SCAN predicts that VCuAl$_{2}$ in P4/mmm (in the unit cell of VPtAl$_{2}$) has an electronic DOS in a window of about ±0.2 eV centered on the Fermi energy of 0.389 states/eV per atom and a Fermi velocity averaged over the Fermi surface of 3.979 10⁵ m/s.